First-principles data

r2SCAN gives Sr$_2$Zn$_2$Sn$_3$ intermetallic (space group Cmcm) a reflectance (450 nm) of 56 %, a reflectance (550 nm) of 59 %, a reflectance (633 nm) of 58 % and a reflectance (650 nm) of 58 %.